AM05 predicts that a neutral Ru antisite on the Ni site (Ru_Ni) in BaNiRuGe2 (barium nickel ruthenium germanide) (I-4m2, tetragonal) (25-atom supercell, elemental reference states) (remark: doubtful: it includes the strain energy of another functional's geometry) has a formation energy E_f of 0.3 eV. LDA predicts that the neutral Zn vacancy (V_Zn) (next to 2 S and 2 Te) in Cd3Zn2S4Te (Imm2, orthorhombic) (30-atom supercell, elemental reference states) (remark: doubtful: it includes the strain energy of another functional's geometry) has a formation energy E_f of 2.2 eV.